Formula  Space group  Functional  Result
Li8Mn4O11  P1  r²SCAN+U  electron mass (at 19° from the normal to the bc plane) 21 m_e; electron mass (at 18° from c) 44 m_e
LiAgMgBr₄  Imma  r²SCAN+rVV10  formation energy -1.32 eV per atom